First-principles data

Within r²SCAN, SrMg3Ga (space group P21/m) is found to have a ρ_calc of 2.90 g/cc, an energy above the lowest-energy combination of other phases of 26 meV per atom, a cohesive energy of the solid of 2.16 eV/atom and an electronic DOS g(EF) of 0.47 per eV per atom.